Formula & Symmetry & System & Method & Remark & Hafnium-177 hyperfine interaction tensor eigenvalue closest to zero [MHz] & Intermediate-magnitude principal value of the ¹⁷⁷Hf hyperfine tensor [MHz] & ¹⁷⁷Hf HFC principal value Aii (greatest in magnitude) [MHz] \\
\hline
monoclinic hafnia & P2_1/c & complex of substitutional Sc on the Hf site and substitutional Ta on the Hf site (ScHf–TaHf), charge -1, spin 1/2, about C1 symmetry, nucleus: Hf with 7 O at 2.01 to 2.27 Å, 4.01 Å from the atom with the most spin & HSE06 hybrid DFT & hardly checked against measurements for such a metal; the isotropic part lacks core polarization & 4.76 & 4.90 & 5.81 \\